First-principles data

We ran DFT-HSE06 on Al$_{2}$Cl$_{4}$HgTe$_{2}$ (P2$_{1}$, No. 4) and found that its theoretical E$_{g}$ is 3.44 eV.

When AuBr$_{4}$Ga (C222$_{1}$, No. 20) is calculated with DFT-HSE06, the theoretical E$_{g}$ is 3.71 eV.

We ran DFT-HSE06 on hübnerite (manganese tungstate) and found that its theoretical E$_{g}$ is 3.53 eV.

We ran DFT-r2SCAN on CoH$_{2}$Ni$_{2}$ (Immm, No. 71) and found that its theoretical E$_{g}$ is 0.00 eV.